{"formula": "ScIrAl", "sg": "Pnma, no. 62", "case": "(110) surface plane", "xc": "r2SCAN", "electron work function [eV]": 4.04}
{"formula": "Hg8Cd7SbO16", "sg": "C2/m, no. 12", "xc": "HSE06", "calculated VBM–CBM gap [eV]": 0.00}
{"formula": "Hf6PtAl2", "sg": "P-62m, no. 189", "case": "(11-21) surface plane", "xc": "the study of adsorption in HSE06+D4 (starting from r2SCAN's structures)", "E_ads(O) from HSE06+D4 [eV]": -3.68}
{"formula": "6H-perovskite Ba3SmIr2O9", "xc": "r2SCAN", "remark": "4f moments left out", "largest site-resolved magnetic moment [μ_B]": 0.16, "saturation magnetization [T]": 0.00, "magnitude of the spin polarisation of the Fermi-level density of states [%]": 0.00, "lowest energy among non-FM spin configurations, referenced to FM [meV per magnetic atom]": -7}
{"formula": "SrZrTeO6", "sg": "P312, no. 149", "xc": "r2SCAN, an upper bound", "potential well depth ΔE of the polar state [meV atom⁻¹]": 0.0, "polarization switching barrier [meV atom⁻¹]": 0.0}
{"formula": "AlTi4N3", "sg": "P63/mmc", "xc": "PBEsol", "magnetic moment per atom [μ_B/atom]": 0.00}
{"formula": "MnCo7", "sg": "Fm-3m", "xc": "r2SCAN", "magnetic moment per atom [μ_B/atom]": 1.98}
{"formula": "Al2SnS4", "sg": "Cccm", "case": "(010) surface", "xc": "RPBE", "remark": "relaxed again to a volume 9% larger than its try's", "energy of hydrogen adsorption with the revised Perdew–Burke–Ernzerhof (RPBE) functional [eV]": 1.39}
{"formula": "Fe3Ni4", "sg": "I4/mmm, no. 139", "case": "(110) surface plane", "xc": "r2SCAN", "surface energy σ [J m-2]": 2.15}
{"formula": "La2CoGaO6", "sg": "R-3, no. 148", "case": "(01-12) surface plane, against: InP", "xc": "r2SCAN+rVV10", "remark": "a learned potential puts a cut that couldn't be used 0.40 J/m² lower", "semilocal ionisation potential IP = E_vac − EV [eV]": 3.66, "electron affinity at the semilocal level [eV]": 2.14}
{"formula": "Fe9Co7", "sg": "Pm-3m, no. 221", "case": "(211) surface plane", "xc": "r2SCAN", "surface energy σ [J m-2]": 2.94}
{"formula": "BaSrPb2O6", "sg": "Pmc21, no. 26", "xc": "r2SCAN", "ρ [g/cm³]": 7.97, "energy relative to the most stable decomposition products [meV atom⁻¹]": 9, "cohesive energy [eV per atom]": 4.57}
{"formula": "YNiGe", "sg": "Pnma", "xc": "r2SCAN", "G [GPa]": 63, "Young's modulus of elasticity [GPa]": 160}
{"formula": "Ti2NbGe2", "sg": "P4/mbm, no. 127", "case": "(211) surface plane", "xc": "the study of adsorption in HSE06+D4 (starting from r2SCAN's structures)", "E_ads(O) from HSE06+D4 [eV]": -3.02}
{"formula": "AgCd2AlTe4", "sg": "I-42m", "xc": "HSE06", "mean atomic volume [Å3/atom]": 33.0}
{"formula": "L21 ScNi2Al", "case": "(111) surface plane, NSP calculation", "xc": "r2SCAN", "surface energy σ [J m-2]": 1.86}